First-principles data

orthorhombic La2Ti4Pd3Rh in Amm2, #38
functional: TPSS
remark: doubtful: it includes the strain energy of another functional's geometry
mixing enthalpy with respect to I4/mmm LaTi2Rh2 and I4/mmm LaTi2Pd2: -10.77 meV atom⁻¹